crystal & symmetry & case & functional & lattice thermal conductivity [W/(m K)] & isotopically pure lattice thermal conductivity [W/(m K)] & lattice thermal conductivity in 100 nm grains [W/(m K)] & lattice thermal diffusivity [mm²/s] & isochoric heat capacity [MJ/(m³ K)] & heat capacity weighted anharmonic linewidth percent of frequency \\
\hline
MnScO3 & P21/c, monoclinic & at T = 300 K & r²SCAN+U & 2.9 & 2.9 & 2.7 & 0.95 & 3.00 & 4.1 \\